DFT results

compound & system & theory & remark & result \\
\hline
the reaction Al(C2H5)F2* → Al(C2H5)F* + F* on Al/Ru-terminated RuAl(110) & - & harmonic transition-state theory on RPBE//rev-vdW-DF2 & - & log10 of the forward rate constant in s⁻¹ at 200 °C 7.7; log10 of the forward rate constant in s⁻¹ at 300 °C 8.7; log10 of the forward rate constant in s⁻¹ at 400 °C 9.3; log₁₀(k_−1/s⁻¹), reverse step, per site with θ = 1 for each reacting adsorbate, T = 300 °C 11.8; log10 of the reactive sticking probability at 300 °C -4.0 \\
α-cristobalite SiO2(101) with 4.9 single silanols per nm² & band of the twist of CH2 bonded to C and Zn (mixed with the rock of CH3 bonded to C; one mode per cell) at the reacting site after the step Hf-O-H* + ZnEt2 → Hf-O-ZnEt* + C2H6 (earlier: HfCl4 binds at O-H and loses Cl as HCl, then H2O replaces the grafted group's Cl with OH, releasing HCl (three times)), 1.6 nm² cell & PBEsol & not checked against measurements; another conformer than in r2SCAN+rVV10; the product may have lower forms & surface-normal component of the infrared intensity per cell 0.2 km/mol \\
monoclinic zirconium oxide & (Cl$_\text{O}$–Ga$_\text{Zr}$) defect complex, charge -1, spin 1/2, on the O site with 3 Zr at a mean 2.09 Å, about C1 symmetry, nucleus: O with 4 Zr at 2.12 to 2.30 Å, 2.12 Å from the atom with the most spin & PBEsol on HSE06 geometries & this charge is never the stable one; the sign means little, as η is near 1 & ¹⁷O quadrupolar coupling constant C$_Q$ 0.30 MHz \\
CH$_4$(ads) → CH$_3$(ads) + H(ads) on Si-terminated IrSi(011), axes b < a < c, at an F precoverage of 10.2 nm⁻² & 1.57 nm² of surface per periodic cell & harmonic transition-state theory on optB88-vdW//rev-vdW-DF2 & the same calculation in rev-vdW-DF2 missed its lab check on clean surfaces' barriers; the surface itself rearranges; the layer rearranges into a lower form than its reference; an adsorbed state may be short-lived; the layer has a lower arrangement that the search missed; the search may have missed a lower arrangement of the layer; may include a further rebuilding of the surface; the products may have a lower form, or attract; may be too fast, as any rise to the separated fragments isn't counted; a reactant or product has no intact minimum & log₁₀(k_−1/s⁻¹), reverse step, per site with θ = 1 for each reacting adsorbate, T = 300 °C 10.4 \\